{"compound": "Rh3Si2", "space_group": "No. 164", "method": "PBEsol", "density of electronic states g(E) within roughly 0.2 eV on either side of the Fermi level [states/eV per atom]": 0.237}
{"compound": "C40 TaSi2", "space_group": "P6222", "system": "(0001) surface, 13.2 Å film", "method": "PBE", "density of electronic states g(E) within roughly 0.2 eV on either side of the Fermi level [states/eV per atom]": 0.656}
{"compound": "rocksalt YBi", "system": "(001) facet, 19.0 Å thick film", "method": "PBE", "density of electronic states g(E) within roughly 0.2 eV on either side of the Fermi level [states/eV per atom]": 0.128}
{"compound": "TiWMoNi", "space_group": "No. 216", "method": "PBE", "density of electronic states g(E) within roughly 0.2 eV on either side of the Fermi level [states/eV per atom]": 1.281, "⟨v_F⟩ [10⁵ m/s]": 2.588, "G_VRH [GPa]": 71.48, "aggregate Young's modulus Y (VRH) [GPa]": 192.9, "elastic modulus C11 [GPa]": 276.4, "elastic modulus C12 [GPa]": 181.3}
{"compound": "VNbS4", "space_group": "No. 65", "system": "(100) facet, 12.3 Å thick film", "method": "PBEsol", "density of electronic states g(E) within roughly 0.2 eV on either side of the Fermi level [states/eV per atom]": 0.700}
{"compound": "Cu", "system": "(110) film, about 10 Å thick, with Ni for the outermost Cu", "method": "LDA", "remark": "doubtful", "density of electronic states g(E) within roughly 0.2 eV on either side of the Fermi level [states/eV per atom]": 0.857, "electron spin polarization in an energy window around E_F [%]": -45.45}
{"compound": "MnP-type WP", "system": "(100) facet, 11.4 Å thick film", "method": "PBEsol", "density of electronic states g(E) within roughly 0.2 eV on either side of the Fermi level [states/eV per atom]": 0.469}
{"compound": "TaRuNiAl", "space_group": "No. 99", "system": "(110) facet, 10.7 Å thick film", "method": "PBEsol", "density of electronic states g(E) within roughly 0.2 eV on either side of the Fermi level [states/eV per atom]": 0.871}
{"compound": "ScAg2Al", "space_group": "No. 225", "system": "(110) facet, 4.6 Å thick film", "method": "PBE", "density of electronic states g(E) within roughly 0.2 eV on either side of the Fermi level [states/eV per atom]": 0.666}
{"compound": "C1b NiMnSb", "system": "(110) facet, 10.3 Å thick film", "method": "LDA", "density of electronic states g(E) within roughly 0.2 eV on either side of the Fermi level [states/eV per atom]": 0.369, "maximum local spin moment [μ_B]": 3.967}
{"compound": "MoAg", "space_group": "No. 11", "system": "(010) facet, 6.1 Å thick film", "method": "PBEsol", "density of electronic states g(E) within roughly 0.2 eV on either side of the Fermi level [states/eV per atom]": 0.843}
{"compound": "B2 RhAl", "space_group": "Pm-3m", "system": "(110) surface, 12.7 Å film", "method": "PBEsol", "density of electronic states g(E) within roughly 0.2 eV on either side of the Fermi level [states/eV per atom]": 0.327}
{"compound": "D022 TaAl3", "space_group": "I4/mmm", "system": "(100) surface, 7.7 Å film", "method": "LDA", "density of electronic states g(E) within roughly 0.2 eV on either side of the Fermi level [states/eV per atom]": 0.528}
{"compound": "LiSc", "space_group": "No. 129", "system": "(100) facet, 8.0 Å thick film", "method": "PBEsol", "density of electronic states g(E) within roughly 0.2 eV on either side of the Fermi level [states/eV per atom]": 1.212}
{"compound": "ZrTi7N4", "space_group": "No. 38", "system": "(010) facet, 7.0 Å thick film", "method": "PBE", "density of electronic states g(E) within roughly 0.2 eV on either side of the Fermi level [states/eV per atom]": 0.880}
{"compound": "Ga-I", "method": "LDA", "density of electronic states g(E) within roughly 0.2 eV on either side of the Fermi level [states/eV per atom]": 0.201}
{"compound": "Al2Cu", "system": "(100) film, about 9 Å thick, with Ir for the outermost Al", "method": "PW91", "density of electronic states g(E) within roughly 0.2 eV on either side of the Fermi level [states/eV per atom]": 0.482}
{"compound": "HfZr2TiN2", "space_group": "No. 38", "method": "vdW-DF-C09", "density of electronic states g(E) within roughly 0.2 eV on either side of the Fermi level [states/eV per atom]": 0.507}
{"compound": "Ag2CdSn", "space_group": "No. 11", "system": "(010) facet, 7.2 Å thick film", "method": "PBE", "remark": "doubtful", "density of electronic states g(E) within roughly 0.2 eV on either side of the Fermi level [states/eV per atom]": 0.424}
{"compound": "lautite (CuAsS)", "space_group": "Pnma", "system": "(010) surface, 7.7 Å film", "method": "PBE+D3(BJ)", "density of electronic states g(E) within roughly 0.2 eV on either side of the Fermi level [states/eV per atom]": 0.320}
{"compound": "HfC", "system": "slab model of the (001) surface, thickness ≈ 14 Å", "method": "PBEsol", "density of electronic states g(E) within roughly 0.2 eV on either side of the Fermi level [states/eV per atom]": 0.129}
{"compound": "W2Mo", "space_group": "No. 69", "system": "(010) facet, 6.7 Å thick film", "method": "PBE", "density of electronic states g(E) within roughly 0.2 eV on either side of the Fermi level [states/eV per atom]": 0.960}
{"compound": "SrAlGe", "space_group": "P-6m2", "method": "PBE", "density of electronic states g(E) within roughly 0.2 eV on either side of the Fermi level [states/eV per atom]": 0.421, "⟨v_F⟩ [10⁵ m/s]": 5.960}
{"compound": "V2RuCoSi2", "space_group": "No. 31", "system": "(100) facet, 7.4 Å thick film", "method": "PBE", "density of electronic states g(E) within roughly 0.2 eV on either side of the Fermi level [states/eV per atom]": 0.829}
{"compound": "In2GaS4", "space_group": "No. 156", "system": "isolated sheet, 2-layer slab", "method": "PBEsol+D3(BJ)", "density of electronic states g(E) within roughly 0.2 eV on either side of the Fermi level [states/eV per atom]": 0.420}
{"compound": "4H-Ag", "space_group": "No. 194", "method": "PBEsol", "density of electronic states g(E) within roughly 0.2 eV on either side of the Fermi level [states/eV per atom]": 0.273, "⟨v_F⟩ [10⁵ m/s]": 13.53}
{"compound": "fcc La", "space_group": "Fm-3m", "system": "(001) surface, 10.2 Å film", "method": "PBEsol", "density of electronic states g(E) within roughly 0.2 eV on either side of the Fermi level [states/eV per atom]": 1.975}
{"compound": "PtNiCu2", "space_group": "No. 12", "system": "(010) facet, 3.9 Å thick film", "method": "PBEsol", "density of electronic states g(E) within roughly 0.2 eV on either side of the Fermi level [states/eV per atom]": 0.915, "electron spin polarization in an energy window around E_F [%]": -52.14, "maximum local spin moment [μ_B]": 0.691}
{"compound": "PdAu", "system": "(001) film, about 12 Å thick ({111} on the underlying cubic axes)", "method": "revPBE", "remark": "doubtful", "density of electronic states g(E) within roughly 0.2 eV on either side of the Fermi level [states/eV per atom]": 0.774}
{"compound": "NiSi2", "space_group": "Fm-3m", "system": "(110) surface, 9.5 Å film", "method": "PBE", "density of electronic states g(E) within roughly 0.2 eV on either side of the Fermi level [states/eV per atom]": 0.319}
{"compound": "NbMo2", "space_group": "Fmmm", "system": "(100) surface, 8.0 Å film", "method": "PBE", "density of electronic states g(E) within roughly 0.2 eV on either side of the Fermi level [states/eV per atom]": 1.058}
{"compound": "SnSi", "space_group": "No. 51", "system": "(001) facet, H-terminated 12.2 Å slab", "method": "PBE", "remark": "doubtful", "density of electronic states g(E) within roughly 0.2 eV on either side of the Fermi level [states/eV per atom]": 0.064}